DFT results

crystal; space group; system; theory; remark; result
Ba4SiGe3O12; P1, No. 1; -; r²SCAN; doubtful: it includes the strain energy of another functional's geometry; mixing enthalpy with respect to P212121 BaGeO3 and P212121 BaSiO3 2.418 meV/atom
ZrNi4As2; P42/mnm; (001) surface, 7.4 Å film; WC; -; work function 4.4 eV